Computed values

Crystal, Space group, Method, Remark, Energy of mixing from Pb2Sn2SeTe3 and Pb2Sn2SeS3 in the R3m structure [meV/atom]
Pb4Sn4Se2Te3S3, "Pm, no. 6", r2SCAN, doubtful: it includes the strain energy of another functional's geometry, 35.23